Calculated properties

[HSE06] monoclinic hafnia [P2_1/c], magnesium dopant on a hafnium site adjacent to a scandium dopant on a hafnium site (MgHf–ScHf), charge 0, spin 1/2, about C1 symmetry, nucleus: Sc with 7 O at 2.10 to 2.28 Å, part of the defect, 2.28 Å from the atom with the most spin (remark: transition-metal guests' couplings missed their lab check): principal ⁴⁵Sc hyperfine value (smallest in size) = -2.05 MHz, principal ⁴⁵Sc hyperfine value (middle in size) = -4.71 MHz, principal ⁴⁵Sc hyperfine value (largest in size) = -4.95 MHz, core-polarization part of the isotropic ⁴⁵Sc hyperfine coupling = 0.49 MHz
[HSE06] 4H-silicon carbide, scandium dopant on a silicon site adjacent to an oxygen interstitial defect (Sc(Si)–O(i)), 4H polytype, charge 0, spin 1/2, on the quasi-cubic site of Si, about Cs symmetry, nucleus: Sc with 1 O at 2.03 Å and 5 C at 2.08 to 2.77 Å, part of the defect, 2.42 Å from the atom with the most spin (remark: transition-metal guests' couplings missed their lab check): principal ⁴⁵Sc hyperfine value (smallest in size) = -13.1 MHz, principal ⁴⁵Sc hyperfine value (middle in size) = -25.4 MHz, principal ⁴⁵Sc hyperfine value (largest in size) = -33.6 MHz, core-polarization part of the isotropic ⁴⁵Sc hyperfine coupling = -8.76 MHz
[HSE06] ordered Hf0.5Zr0.5O2 [Pc], scandium dopant on a hafnium site adjacent to an yttrium dopant on a hafnium site (ScHf–YHf), polar orthorhombic phase, Hf and Zr in alternate (001) planes, charge -1, spin 1/2, about C1 symmetry, nucleus: Sc with 7 O at 2.05 to 2.32 Å, part of the defect, 2.05 Å from the atom with the most spin (remark: transition-metal guests' couplings missed their lab check; this charge is never the stable one): principal ⁴⁵Sc hyperfine value (smallest in size) = -18.1 MHz, principal ⁴⁵Sc hyperfine value (middle in size) = -19.4 MHz, principal ⁴⁵Sc hyperfine value (largest in size) = -20.2 MHz, core-polarization part of the isotropic ⁴⁵Sc hyperfine coupling = 2.44 MHz